Simulation summary

crystal & symmetry & case & theory & remark & result \\
\hline
ZnO & - & Ag$_\text{Zn}$–In$_\text{Zn}$ complex, charge +1, spin 1/2, about C1 symmetry, nucleus: O with 3 Zn at 1.93 to 1.99 Å and 1 Ag at 2.07 Å, 2.07 Å from the atom with the most spin & HSE06 & - & N$_p$↑ − N$_p$↓ in the atom's PAW sphere 0.125 electrons \\
α-cristobalite SiO2(101) with 4.9 single silanols per nm² & - & reaction O-WF5* + iPrOH → O-WF4(OiPr)* + HF (co-reactant's ligand exchange; following O-H* + WF6 → O-WF5* + HF; the grafted W is bonded to one O of the surface), 1.63 nm² cell & HSE06-D3(BJ)//r²SCAN+rVV10 with a ωB97M-V cluster correction & r2SCAN+rVV10 missed its lab check on barriers & E$_{act}$ (adsorbed reactants → TS) 1.11 eV; TS energy relative to isolated reactants 0.16 eV; transition-state energy relative to the adsorbed products 0.77 eV \\
reaction Cu(hfac)(vtms)* → Cu(hfac)* + vtms* on Al-terminated θ-CuAl2(001) precovered with 21.9 Cu per nm² & - & 1.83 nm² cell, hfac: hexafluoroacetylacetonate, vtms: vinyltrimethylsilane, SiC5H12 & optB88-vdW//rev-vdW-DF2 & the same calculation in rev-vdW-DF2 missed its lab check on clean surfaces' barriers; the surface itself rearranges; counts from the reactant's rearranged layer; the layer is metastable; it binds differently on the clean surface; the clean surface's value is doubtful & TS energy shift, covered minus clean surface, gas-referenced 0.56 eV \\
(1$\bar{1}$02) surface of α-Al$_2$O$_3$ with 8.2 HBr per nm² adsorbed on the clean surface & - & lateral cell area of 1.22 nm² & r²SCAN+rVV10 & a rebuilt layer, which a real surface needn't reach; from a provisional projection & pre-modification mean ICOHP of the back bonds to Al that survive, at surface O that becomes bonded to 1 added H -5.21 eV; post-modification mean ICOHP of surviving back bonds to Al at surface O bonded to 1 added H -4.11 eV \\
Mo & Im$\bar{3}$m & Cu_Mo–Cl_Mo defect pair, supercell with 108 lattice sites & r2SCAN & - & Cu–Cl separation in the most stable configuration found 2.87 angstrom \\
amorphous gallium zinc oxide with an atomic Ga:Zn ratio of 1:2 & - & Ga atom (bonded to 4 O; 3.47 Å from the defect) at an O vacancy (charge 0; the missing O was bonded to 2 Ga and 1 Zn; nearest metals Zn at 1.5 Å, Ga at 1.9 Å, Ga at 2.4 Å, Ga at 2.9 Å and Zn at 3.2 Å) & HSE06 on r²SCAN geometries & such values missed their lab check; a learned potential made the glass; includes a lasting rearrangement of the glass & gallium-71 quadrupolar coupling C_Q -30.6 MHz \\
c-BN & - & O$_\text{N}$–Vac$_\text{B}$ complex, charge -1, spin 1/2, about Cs symmetry, nucleus: N with 3 B at 1.47 to 1.49 Å, 2.74 Å from the atom with the most spin, mean of 2 alike & r²SCAN on HSE06 geometries & in a test radical the isotropic part was over 25% off the all-electron value & isotropic ¹⁴N hfcc 13.8 MHz; ¹⁴N dipolar HFCC A$_{dip}$ (A∥ = A$_{iso}$ + 2A_dip) 6.20 MHz \\
amorphous indium gallium oxide with an atomic In:Ga ratio of 1:5 & - & O atom (neighbours Ga at 1.88 Å (which has 5 O), In at 2.01 Å (4 O), In at 2.09 Å (6 O)), quenched, defect-free, sample ID 7, 1 eV broadening applied, energy calibrant: measured ZnO peak & LAK with a full core hole on r²SCAN geometries & such values missed their lab check; a learned potential made the glass & O K-edge XANES peak energy (peak 5 of 6) 541.8 eV; O K-edge XANES peak energy (peak 6 of 6) 546.4 eV \\
a free-standing (001) film of 6 cation layers cut from antipolar orthorhombic (Pbca) ZrO2 & - & indexed on a 10.1 × 5.3 × 5.1 Å cell, bare, doped with 1 Ge for Zr per 53 Å² cell, dopants in the outermost cation layer & r²SCAN+rVV10 & not checked against measurements & mean change on doping in the bond vectors of cation layer 1, counted from the face near the dopants 0.70 angstrom; mean change on doping in the bond vectors of cation layer 2, counted from the face near the dopants 0.19 angstrom; mean change on doping in the bond vectors of cation layer 3, counted from the face near the dopants 0.08 angstrom; mean change on doping in the bond vectors of cation layer 4, counted from the face near the dopants 0.03 angstrom; mean change on doping in the bond vectors of cation layer 5, counted from the face near the dopants 0.01 angstrom; mean change on doping in the bond vectors of cation layer 6, counted from the face near the dopants 0.01 angstrom \\
amorphous In-Ga-Zn oxide (In:Ga:Zn = 2:3:1) & - & Zn atom (bonded to 5 O; 2.76 Å from the defect) at an O vacancy holding two H (charge +2; as one H on metal and a hydroxyl; the missing O was bonded to 1 In and 2 Ga; nearest metals Ga at 1.9 Å, In at 2.1 Å, Ga at 2.5 Å, In at 3.1 Å and Ga at 3.5 Å) & r2SCAN & not checked against measurements; a learned potential made the glass; without the cell's charged background, about 0.2 eV higher per unit of positive charge; with the core hole its sign may differ & initial-state Zn 1s core-level shift (CLS) from the mean Zn binding energy in the defect-free film -0.50 eV; Zn 1s binding energy shift in the initial-state approximation, relative to the same atom without the defect 0.11 eV \\
monolayer of MoS2, with one top S in 16 missing & - & recoil ejection of Mo from the surface, outward normal impulse on the molybdenum atom, bound to the surface via 6 sulfur neighbors and recessed 1.55 Å from the highest atom, 1.40 nm² simulation cell at 0 K & r²SCAN molecular dynamics & not checked against measurements; it probably has to squeeze past another atom & minimum recoil energy for ejection 22.3 eV; threshold recoil energy divided by the unrelaxed removal energy 1.64 \\
amorphous gallium zinc oxide with an atomic Ga:Zn ratio of 2:1 & - & O atom (bonded to 3 Ga; 2.60 Å from the defect) at an O vacancy holding one H (charge +1; as H on metal; the missing O was bonded to 2 Ga and 1 Zn; nearest metals Ga at 1.7 Å, Zn at 1.8 Å, Ga at 3.0 Å, Zn at 3.3 Å and Ga at 3.5 Å) & HSE06 on r²SCAN geometries & such values missed their lab check; a learned potential made the glass & ¹⁷O NMR quadrupolar coupling parameter C_Q 5.13 MHz \\
ZrHfO$_4$ & Pc & Al$_\text{Zr}$–N$_\text{O}$ complex, polar orthorhombic phase, Hf and Zr in alternate (001) planes, charge +1, at a 3-fold site of O, C1 symmetry, local vibrational mode: the only one, mainly a stretch of O-N & r2SCAN & its lab check passed, but had no case like this & ν$_{harm}$(¹⁵N) − ν$_{harm}$(¹⁴N) for isotopic substitution of the defect N -15.1 cm-1; harmonic isotopic shift on replacing ¹⁶O with ¹⁸O at a site 1.43 Å from the defect's N -25.4 cm-1 \\
the gas-phase protolysis Al(CH3)F2 + HF → AlF3 + CH4 & - & - & PW6B95-D3(BJ)//ωB97X-D3(BJ) & - & Δ$_r$H(298 K) -160.9 kJ mol⁻¹ \\
AlN & - & Cr$_\text{Al}$ defect, charge +2, spin 1/2, about Cs symmetry, nucleus: Cr with 4 N at 1.79 to 1.81 Å, part of the defect and with the most spin & HSE06 & - & spin density integrated over the atom's Voronoi cell 1.088 electrons; l = 0 projected spin population in the atom's PAW sphere 0.009 electrons; N$_p$↑ − N$_p$↓ in the atom's PAW sphere -0.001 electrons; integrated d spin density inside the atomic PAW sphere 1.079 electrons \\
homogeneous gas-phase protolytic reaction between WF$_3$I$_3$ and HI producing WF$_2$I$_4$ and HF & - & - & PBE0-D3(BJ)//ωB97X-D3(BJ) & the same calculation in ωB97M-V missed its lab check on transition metals' reaction enthalpies & Δ$_r$H(298 K) 19.7 kJ mol⁻¹ \\